Formula  Space group  Method  Result
La6MoO12  R-3  r²SCAN  wavenumber of the most intense infrared band 311 cm⁻¹; infrared intensity I_IR of the strongest IR-active phonon 6920 km/mol; total intensity of the IR-active modes 23177 km/mol; maximum polar-mode LO frequency ω_LO 632 cm⁻¹
Ba2C2F3O6Y  Pbcn  r²SCAN  rms displacement of C along the a axis at 298 K 0.087 Å; RMS atomic displacement (C, b axis, 298 K) 0.090 Å; rms displacement of C along c at 298 K 0.088 Å; rms displacement of O along the a axis at 298 K 0.105 Å; RMS atomic displacement (O, b axis, 298 K) 0.118 Å; rms displacement of O along c at 298 K 0.103 Å